Calculated properties

- C3H6CrN2O6 (space group P21/m), -0.75% biaxial strain in the (001) plane: PBEsol0 calculated smallest direct gap 3.634 eV
- Y3LuC3 (space group Cc): r2SCAN calculated smallest direct gap 0.772 eV
- Pb2Se3 (space group C2/c), on the lattice of Pb2Te3: PBEsol calculated smallest direct gap 0.585 eV
- GeH3Cl (chlorogermane) (space group Cmc21): GLLB-SC calculated smallest direct gap 8.104 eV
- ordered Hf0.5Ti0.5S1.5Se0.5 (space group Cm), shear strain of +3.6% between the [001] and [010] directions: evGW@r2SCAN calculated smallest direct gap 1.319 eV
- In3AsS3 (space group Cm): HSE06 calculated smallest direct gap 1.331 eV, median energy of the optical transitions 5.859 eV
- C12H8AgN5O3 (space group C2), external pressure of 6 GPa: DD-r2SCANH calculated smallest direct gap 4.121 eV
- 4H-zinc sulfide, +1% [0001] uniaxial strain: HSE06@PBE calculated smallest direct gap 3.374 eV [experimental value: unstrained ZnS (4H, P63mc): band gap = 3.85 eV]
- ZrRuCoGa (space group F-43m): HSEsol (remark: doubtful) calculated smallest direct gap 0.372 eV
- C32H30O8S2 (space group P-1), at 1 GPa: HSE06+D3(BJ) (remark: doubtful: the cell isn't fully relaxed) calculated smallest direct gap 1.257 eV, hole mass (harmonic mean over directions) 5.258 m_e
- ScBiO3 (space group Cc), +0.75% [001] uniaxial strain: B3PW91 calculated smallest direct gap 4.347 eV
- CTe2 (carbon ditelluride) (space group P42/mnm), external pressure of 3 GPa: HSE06 calculated smallest direct gap 0.816 eV
- C6H11NO5 (space group P1), external pressure of 2 GPa: DD-PBE0 calculated smallest direct gap 8.820 eV
- ordered Ba1.5Ca0.5PbO4 (space group P-3m1): r2SCAN0 calculated smallest direct gap 4.412 eV
- SrCu6F8 (space group R-3): GW (G0W0@PBEsol) calculated smallest direct gap 1.427 eV
- C7H4F2Se (space group P21/m), external pressure of 0.5 GPa: r2SCAN+D4 calculated smallest direct gap 1.521 eV
- C6H18Si2Se (space group C2/c): PBE0 calculated smallest direct gap 6.283 eV
- Li3LuAs2 (space group P-3m1): HSE06 calculated smallest direct gap 1.974 eV, hole mass (harmonic mean over directions) 0.260 m_e, shear modulus (Hill average) 51.08 GPa, Young's modulus (Hill average) 119.3 GPa, elastic constant C11 136.6 GPa, elastic constant C12 26.72 GPa
- C6H16O14 (space group P-1), external pressure of 4 GPa: DSH calculated smallest direct gap 9.789 eV
- NaPb2F5 (space group I4/mmm): PBEsol calculated smallest direct gap 4.010 eV
- Na2SrBe2F8 (space group R-3m): r2SCAN0 calculated smallest direct gap 10.68 eV
- CBr2Te4 (space group Pna21): HSE06 calculated smallest direct gap 1.528 eV, hole mass (harmonic mean over directions) 1.238 m_e
- C2H3AuClN (space group P21/m), external pressure of 0.5 GPa: GW (G0W0@r2SCAN) calculated smallest direct gap 5.782 eV
- ordered In0.125Ga0.375Al0.5N (space group P3m1), +0.75% [0001] uniaxial strain: EV93 calculated smallest direct gap 1.598 eV